Simulation summary

Within DFT-r2SCAN, SrCaCu2F8 in I422 is found to have a formation enthalpy of -3.1 eV/atom.
Cd5Sn3 in P4/mmm (using the In5Sn3 cell parameters) was studied in DFT-r2SCAN, where its average nearest-neighbor distance ⟨d_NN⟩ equals 3.241 Å and its average of the 12 shortest interatomic distances from the Cd site equals 3.351 Å.
Within DFT-HSE06, Ba2GaAgO4 in P4/mmm is found to have an elastic stiffness constant C33 of 142.5 GPa, an elastic stiffness constant C44 of 22.17 GPa, a Voigt-Reuss-Hill Poisson ratio ν_VRH of 0.327, a longitudinal wave velocity of the polycrystalline aggregate of 4.701 km/s, an isotropic aggregate V_S of 2.386 km/s and a Θ_D (elastic) of 312.9 K.
SnWSe4 in P2/m was studied in DFT (LDA), where its DOS within ~0.2 eV of E_F equals 0.399 states/eV per atom.